Calculated properties

Li2AlGaTe4 (I-4) was studied in DFT-LDA, where its directionally averaged hole effective mass (harmonic mean) equals 0.368 m_0. CrSeI (P21/m, no. 11) was studied in r²SCAN+SOC, where its directionally averaged hole effective mass (harmonic mean) equals 0.732 m_0, its largest on-site spin moment equals 3.225 μ_B and its largest orbital moment magnitude on any atom equals 0.015 μ_B. Within PBEsol+D3, Mg3Zn3SeO5 (R32, no. 155) is found to have a directionally averaged hole effective mass (harmonic mean) of 0.760 m_0. Within WC, BaCaZnNSb (P21/m, no. 11) is found to have a directionally averaged hole effective mass (harmonic mean) of 0.194 m_0 and an enthalpy of mixing ΔH_mix from the P21/m end members Ca2ZnNSb and Ba2ZnNSb of -16.15 meV atom⁻¹. silver sesquioxide (Fdd2, no. 43) was studied in GGA-PBEsol, where its directionally averaged hole effective mass (harmonic mean) equals 2.782 m_0. Sb2Te3Se2 (Cm, no. 8) was studied in HSE06+D3(BJ), where its directionally averaged hole effective mass (harmonic mean) equals 0.672 m_0. Within MS-B86bl, Ga2Al3As3Sb2 (Imm2, no. 44) is found to have a directionally averaged hole effective mass (harmonic mean) of 0.178 m_0. Rb2BaCd2SeS3 (Cm, no. 8) was studied in AK13 (remark: doubtful), where its directionally averaged hole effective mass (harmonic mean) equals 1.861 m_0. Within MGGAC, Ga3Al2B3P8 (P222, no. 16) is found to have a directionally averaged hole effective mass (harmonic mean) of 0.322 m_0. Zr4N4AtI3 (Fmm2) was studied in r²SCAN+D3(BJ), where its directionally averaged hole effective mass (harmonic mean) equals 0.391 m_0 and its enthalpy of mixing ΔH_mix from the Pmmn end members ZrNAt and ZrNI equals -0.184 meV atom⁻¹. Within DFT-LDA, a 2D form of YZnPS (R-3m, no. 166) (2-layer slab) is found to have a directionally averaged hole effective mass (harmonic mean) of 0.203 m_0. Within HSE, Sr6AsPSb2 (Pmm2) is found to have a directionally averaged hole effective mass (harmonic mean) of 0.876 m_0 and an enthalpy of mixing ΔH_mix from the Pmmn end members Sr3AsSb and Sr3PSb of 1.001 meV atom⁻¹. CuAlSTe (Cc) was studied in GAM, where its directionally averaged hole effective mass (harmonic mean) equals 0.485 m_0, its arithmetic mean of the Voigt and Reuss shear moduli equals 27.73 GPa, its Young's modulus (Voigt–Reuss–Hill average) equals 69.62 GPa, its νH equals 0.255, its polycrystalline P-wave velocity equals 4.425 km/s and its vt (polycrystal) equals 2.537 km/s. Within GGA-PBEsol, Rb2AgRhCl6 (P-3m1, no. 164) is found to have a directionally averaged hole effective mass (harmonic mean) of 2.173 m_0, an arithmetic mean of the Voigt and Reuss shear moduli of 5.22 GPa, a Young's modulus (Voigt–Reuss–Hill average) of 13.73 GPa, a second-order elastic constant C11 of 26.60 GPa and a second-order elastic constant C12 of 8.70 GPa. Within r²SCAN, MgCd2Hg2S5 (Imm2) is found to have a directionally averaged hole effective mass (harmonic mean) of 0.362 m_0. Within r²SCAN, SnTeO5 (C2/c) (remark: doubtful) is found to have a directionally averaged hole effective mass (harmonic mean) of 3.107 m_0. Within TM, Ca3Hf2TiIr3Ga3 (Imm2, no. 44) is found to have a directionally averaged hole effective mass (harmonic mean) of 0.726 m_0. Within HSE, Li2BaSiSTe3 (Cm, no. 8) is found to have a directionally averaged hole effective mass (harmonic mean) of 0.552 m_0. Within SCAN+rVV10, Cu2CdGeSe2S2 (Fmm2, no. 42) is found to have a directionally averaged hole effective mass (harmonic mean) of 0.540 m_0 and a median energy of optical excitations of 3.853 eV. RbK2Nb3O9 (P3m1) was studied in DFT-LDA, where its directionally averaged hole effective mass (harmonic mean) equals 1.674 m_0. Within GGA-PBEsol, HgIn4P4S (R3m, no. 160) is found to have a directionally averaged hole effective mass (harmonic mean) of 0.111 m_0, an arithmetic mean of the Voigt and Reuss shear moduli of 29.01 GPa, a Young's modulus (Voigt–Reuss–Hill average) of 75.79 GPa, a second-order elastic constant C11 of 109.5 GPa and a second-order elastic constant C12 of 44.30 GPa. Within r²SCAN, SrAuP (P213, no. 198) is found to have a directionally averaged hole effective mass (harmonic mean) of 0.647 m_0. YLuCl2Br4 (C2, no. 5) was studied in HLE17, where its directionally averaged hole effective mass (harmonic mean) equals 1.871 m_0. A sheet of Pb2SSe was studied in r²SCAN, where its directionally averaged hole effective mass (harmonic mean) equals 0.245 m_0.